compound  symmetry  case  theory  result
rhombohedral InGaS2  R3m, #160  2D sheet, 3 ML  SCAN  hole mass (harmonic mean over directions) 4.240 m_e
rhombohedral MnBi2Se2Te2  R-3m, #166  -  DFT-LDA  bulk modulus 48 GPa
Ta2Si  I4/mcm  Ni substituting for Si, 1 in 8  r2SCAN meta-GGA  lattice constant a 6.183 Å; lattice constant c 5.005 Å; mean distance from the doped site to its 10 nearest neighbours 2.577 Å; change in volume per atom -0.382 %
orthorhombic HfSnO4  Cmmm, #65  point defect Ta_Hf, -0.8% (010) epitaxial strain ({110} in tetragonal indexing), dopant fraction 1/4  GGA-PBEsol  lattice constant a 6.720 Å; lattice constant b 6.842 Å; lattice constant c 3.169 Å; mean distance from the doped site to its 6 nearest neighbours 2.006 Å; change in volume per atom -0.228 %